Computed values

(0001) face of β-Si3N4 bearing 6.0 NH2 and 6.0 NH per 100 Å², reaction N-H* + TiBr4 → N-TiBr3* + HBr (first ligand exchange), 1.50 nm² cell by transition-state theory on rev-vdW-DF2//r²SCAN+rVV10 (remark: r2SCAN+rVV10 missed its lab check on barriers; a lower path may exist) → log10 of the barrier-crossing rate in s⁻¹ per vacant site from the gas phase at 100 °C and 1 Torr -1.6, log10 of the barrier-crossing rate in s⁻¹ per vacant site from the gas phase at 200 °C and 1 Torr -1.3, log10 of the barrier-crossing rate in s⁻¹ per vacant site from the gas phase at 300 °C and 1 Torr -1.1, log10 of the barrier-crossing rate in s⁻¹ per vacant site from the gas phase at 400 °C and 1 Torr -1.0, log₁₀ of the barrier-crossing rate constant (s⁻¹) from an intermediate at 100 °C 1.8, log₁₀ of the barrier-crossing rate constant (s⁻¹) from an intermediate at 200 °C 4.1
silicon (001)-2x1 passivated with chlorine except at the sites involved, reaction B(CH3)3(g) → B(CH3)2* + CH3* (dissociative adsorption) at the two atoms of one dimer (bare Si and bare Si), 2.36 nm² cell by transition-state theory on rev-vdW-DF2//r²SCAN+rVV10 (remark: r2SCAN+rVV10 missed its lab check on barriers) → log10 of the barrier-crossing rate in s⁻¹ per vacant site from the gas phase at 400 °C and 1 Torr 2.7, log10 of the barrier-crossing rate in s⁻¹ per vacant site from the gas phase at 600 °C and 1 Torr 2.4, log10 of the barrier-crossing rate in s⁻¹ per vacant site from the gas phase at 800 °C and 1 Torr 2.2, log10 of the barrier-crossing rate in s⁻¹ per vacant site from the gas phase at 1000 °C and 1 Torr 2.1, log10 of the rate constant (s⁻¹) for reaction from the adsorbed state at 400 °C 10.0, log10 of the rate constant (s⁻¹) for reaction from the adsorbed state at 600 °C 10.2